Computed values

## LiTlS in P4/nmm
vdW-DF2 results
hole mass (harmonic mean over directions): 0.721 m_e
shear modulus (Hill average): 7.31 GPa
Young's modulus (Hill average): 19.48 GPa
elastic constant C11: 52.62 GPa
elastic constant C12: 6.45 GPa